* Ga vacancy with added H near the interface of amorphous Al$_{2}$O$_{3}$ on amorphous InGaZnO$_{4}$, 2.2 Å into the amorphous InGaZnO4 from interface 1: TASK (remark: one site in one model; the glass itself may hold the carrier; the passivant doesn't stay bonded at the defect; includes a wider rearrangement of the stack; an unsure charge correction; its depth differs with its charge; the same calculation in HSE06 missed its lab check) Fermi level above the amorphous InGaZnO$_{4}$ VBM at which charge states 0 and -2 have equal formation energy 0.72 eV
* (Al_Ga + F) near the a-SiO$_{2}$/a-InGaZnO$_{4}$ interface (model 2), 6.4 Å into the amorphous InGaZnO4 from interface 1: hybrid DFT (HSE06) (remark: one site in one model; a metastable level; the glass itself may hold the carrier; the passivant doesn't stay bonded at the defect; this method missed its lab check) Fermi level above the amorphous InGaZnO$_{4}$ VBM at which charge states 0 and -1 have equal formation energy 0.84 eV